DFT results

* Gd2AuSb4 [P-4m2, #115]: SevenNet-0 (machine-learned potential) modulus of rigidity (Hill average) 13.17 GPa, aggregate Young's modulus Y (VRH) 37.02 GPa, elastic modulus C11 88.81 GPa, elastic modulus C12 72.00 GPa, elastic modulus C13 54.50 GPa, elastic modulus C33 67.94 GPa
* Ge5C3 [P-43m, #215]: GFN1-xTB (tight binding) modulus of rigidity (Hill average) 67.57 GPa, aggregate Young's modulus Y (VRH) 170.8 GPa, elastic modulus C11 192.5 GPa, elastic modulus C12 84.63 GPa, elastic modulus C44 78.56 GPa, isotropic Poisson ratio (VRH) 0.264
* MgGeN2 [P3m1, #156]: PBE modulus of rigidity (Hill average) 70.35 GPa, aggregate Young's modulus Y (VRH) 178.2 GPa, elastic modulus C11 236.0 GPa, elastic modulus C12 88.32 GPa, elastic modulus C13 59.10 GPa, elastic modulus C33 262.0 GPa
* PbPtCo2O4 [P2/m, #10]: PET-MAD-S 1.6 (machine-learned potential) modulus of rigidity (Hill average) 80.26 GPa, aggregate Young's modulus Y (VRH) 211.9 GPa
* CuInTe2 [P4/mmm, #123]: PET-OMAD-S (machine-learned potential) modulus of rigidity (Hill average) 23.53 GPa, aggregate Young's modulus Y (VRH) 62.48 GPa, total-energy difference E − E_P3m1 146.2 meV atom⁻¹ [observed: CuInTe2 (chalcopyrite, I-42d): Young's modulus = 64 GPa (ultrasound)]
* FeCo4Ni [P3m1]: SevenNet-0 (machine-learned potential) modulus of rigidity (Hill average) 61.53 GPa, aggregate Young's modulus Y (VRH) 159.5 GPa, elastic modulus C11 201.8 GPa, elastic modulus C12 95.96 GPa, elastic modulus C13 71.21 GPa, elastic modulus C33 304.8 GPa
* ordered HgSe0.75Te0.25 [Pmm2, #25]: LDA modulus of rigidity (Hill average) 14.40 GPa, aggregate Young's modulus Y (VRH) 39.66 GPa, isotropic Poisson ratio (VRH) 0.377, longitudinal sound velocity v_l (polycrystalline) 2.985 km s⁻¹, transverse sound velocity v_t of the polycrystalline aggregate 1.325 km s⁻¹, Debye characteristic temperature from elastic data 144.0 K
* Ta3Nb4N7 [C2/m, #12]: PET-OMAD-S (machine-learned potential) modulus of rigidity (Hill average) 113.6 GPa, aggregate Young's modulus Y (VRH) 302.5 GPa, isotropic Poisson ratio (VRH) 0.331, longitudinal sound velocity v_l (polycrystalline) 6.278 km s⁻¹, transverse sound velocity v_t of the polycrystalline aggregate 3.153 km s⁻¹, Debye characteristic temperature from elastic data 480.7 K
* CuPt-ordered InP0.5As0.5: PBEsol (remark: doubtful) modulus of rigidity (Hill average) 28.31 GPa, aggregate Young's modulus Y (VRH) 73.27 GPa, elastic modulus C11 103.4 GPa, elastic modulus C12 42.27 GPa, elastic modulus C13 33.04 GPa, elastic modulus C33 110.1 GPa
* Sc3AlO6 [R3, #146]: SevenNet-0 (machine-learned potential) modulus of rigidity (Hill average) 84.62 GPa, aggregate Young's modulus Y (VRH) 219.7 GPa, elastic modulus C11 316.3 GPa, elastic modulus C12 148.9 GPa, elastic modulus C13 115.9 GPa, elastic modulus C33 255.4 GPa
* CuAu-ordered InGaSb2 [P-4m2]: PBE (remark: doubtful) modulus of rigidity (Hill average) 21.48 GPa, aggregate Young's modulus Y (VRH) 54.69 GPa, isotropic Poisson ratio (VRH) 0.273, Vickers hardness predicted by an empirical model 3.243 GPa, longitudinal sound velocity v_l (polycrystalline) 3.586 km s⁻¹, transverse sound velocity v_t of the polycrystalline aggregate 2.003 km s⁻¹
* In2GaP3 [I-4m2]: MACE-MPA-0 (machine-learned potential) modulus of rigidity (Hill average) 32.96 GPa, aggregate Young's modulus Y (VRH) 85.69 GPa, elastic modulus C11 119.8 GPa, elastic modulus C12 33.63 GPa, elastic modulus C13 57.45 GPa, elastic modulus C33 106.4 GPa
* Ga3PAs2 [Imm2, #44]: GFN1-xTB (tight binding) modulus of rigidity (Hill average) 30.80 GPa, aggregate Young's modulus Y (VRH) 79.00 GPa, isotropic Poisson ratio (VRH) 0.282, Vickers hardness predicted by an empirical model 4.651 GPa, longitudinal sound velocity v_l (polycrystalline) 4.698 km s⁻¹, transverse sound velocity v_t of the polycrystalline aggregate 2.587 km s⁻¹
* NaYPb2O6 [P4/mmm, #123]: SevenNet-l3i5 (machine-learned potential) modulus of rigidity (Hill average) 43.30 GPa, aggregate Young's modulus Y (VRH) 115.3 GPa, elastic modulus C11 202.0 GPa, elastic modulus C12 65.17 GPa, elastic modulus C13 72.16 GPa, elastic modulus C33 203.1 GPa
* CuAlO2 [R3m]: rigid-ion Morse (force field) modulus of rigidity (Hill average) 45.81 GPa, aggregate Young's modulus Y (VRH) 127.9 GPa, elastic modulus C11 313.5 GPa, elastic modulus C12 165.3 GPa, elastic modulus C13 147.1 GPa, elastic modulus C33 300.8 GPa
* MnFe2Pt4Ni5 [Pmm2]: SevenNet-l3i5 (machine-learned potential) modulus of rigidity (Hill average) 67.91 GPa, aggregate Young's modulus Y (VRH) 180.4 GPa